LC-ωPBE predicts that tetragonal YScGa2N4 [#99] (lattice fixed to that of YScIn2N4) (remark: doubtful: this method may have relaxed the cell to another structure than the given one) has a theoretical minimum direct band gap of 6.842 eV. r²SCAN gives EuIrGe2 [R-3m] (remark: doubtful: differences from other cells or methods may come from unequal k-meshes, smearings or other settings; without LO-TO splitting) a highest-frequency Γ mode without LO–TO splitting of 210 cm⁻¹. PET-OMAD-S (machine-learned potential) predicts that tetragonal MoRh6Sn [#123] has an elastic constant C44 of 169.7 GPa, a Voigt-Reuss-Hill Poisson ratio ν_VRH of 0.274, a polycrystalline longitudinal sound velocity of 5.886 km s⁻¹, a transverse elastic wave velocity in the polycrystal of 3.286 km s⁻¹ and a Debye temperature from elastic constants of 448.9 K. r²SCAN predicts that KRbAg2O4 [Amm2] (at 5 GPa) has a lowest zone-centre optic mode frequency (negative when imaginary) of -35.55 cm⁻¹, an average high-frequency dielectric constant of 4.477 and a n∞ (orientational average) of 2.116. PBEsol+D3(BJ) predicts that Ga4AsPSb2 [I-4] (+1.5% uniaxial strain along [100], other dimensions held) has a theoretical energy gap of 0.23 eV. OFR2 gives tetragonal Mg3YCu4 [#123] a theoretical energy gap of 0.00 eV. HISS predicts that orthorhombic Al3GaN2P2 [#35] has a max. Γ phonon freq. (computed cell) of 573.2 cm⁻¹. DSH predicts that cubic TiPtSi [#216] (under an applied pressure of 12 GPa) has a theoretical energy gap of 1.60 eV.